* orthorhombic CuAgSn<sub>8</sub> (space group #21): DFT-PBEsol density of states within about 0.2 eV of the Fermi energy 0.471 states/eV per atom